Computed values

When orthorhombic actinium telluride (AcTe3) (Cmcm) (wavelength: 633, thickness: 10) is calculated with r2SCAN+rVV10, the CIELAB yellow-blue coordinate b* is 35, the chroma C* is 35, the planar-surface αs is 42 %, the visible light transmittance of a film 10 nm thick is 80 %, the width of the spectral range with hyperbolic behavior is 2.09 eV and the variation of reflectance R with polarisation at 633 nm is 62 points. When cubic intermetallic ScZr3Ru4 (Im-3m) (wavelength: 1550, thickness: 10) is calculated with DFT-r2SCAN, the CIELAB yellow-blue coordinate b* is 2, the chroma C* is 3, the planar-surface αs is 46 %, the visible light transmittance of a film 10 nm thick is 22 %, the width of the spectral range with hyperbolic behavior is 0.00 eV and the variation of reflectance R with polarisation at 1550 nm is 0 points. When rhombohedral Mo4O9F3 (R3) (wavelength: 555, thickness: 200) is calculated with DFT-r2SCAN, the CIELAB yellow-blue coordinate b* is -6, the chroma C* is 29, the planar-surface αs is 58 %, the visible light transmittance of a film 200 nm thick is 6 %, the width of the spectral range with hyperbolic behavior is 0.00 eV and the variation of reflectance R with polarisation at 555 nm is 0 points. When tetragonal intermetallic CdIn (I4_1md) (wavelength: 633, thickness: 10) is calculated with DFT-PBEsol, the CIELAB yellow-blue coordinate b* is 0.0, the chroma C* is 0.0, the planar-surface αs is 13 %, the visible light transmittance of a film 10 nm thick is 16 %, the width of the spectral range with hyperbolic behavior is 0.00 eV and the variation of reflectance R with polarisation at 633 nm is 1 points. We ran DFT-r2SCAN on tetragonal lithium magnesium mercury silicide (LiMg4HgSi) (P4/mmm) (wavelength: 200, thickness: 10) and found that its CIELAB yellow-blue coordinate b* is -7, its chroma C* is 8, its planar-surface αs is 46 %, its visible light transmittance of a film 10 nm thick is 17 %, its width of the spectral range with hyperbolic behavior is 0.00 eV and its variation of reflectance R with polarisation at 200 nm is 3 points. We ran DFT-r2SCAN on MAX-phase V2GeC (wavelength: 1000, thickness: 10) and found that its CIELAB yellow-blue coordinate b* is 6, its chroma C* is 8, its planar-surface αs is 44 %, its visible light transmittance of a film 10 nm thick is 29 %, its width of the spectral range with hyperbolic behavior is 0.00 eV and its variation of reflectance R with polarisation at 1000 nm is 1 points. We ran DFT-r2SCAN on Rb3Te (Pnma) (wavelength: 555, thickness: 200) and found that its CIELAB yellow-blue coordinate b* is -5, its chroma C* is 7, its planar-surface αs is 86 %, its visible light transmittance of a film 200 nm thick is 16 %, its width of the spectral range with hyperbolic behavior is 0.00 eV and its variation of reflectance R with polarisation at 555 nm is 2 points. We ran r2SCAN+rVV10 on orthorhombic barium nickel zinc silicide (Ba16NiZn2Si29) (Pmm2) (wavelength: 633, thickness: 10) and found that its CIELAB yellow-blue coordinate b* is 2, its chroma C* is 7, its planar-surface αs is 50 %, its visible light transmittance of a film 10 nm thick is 48 %, its width of the spectral range with hyperbolic behavior is 0.00 eV and its variation of reflectance R with polarisation at 633 nm is 17 points.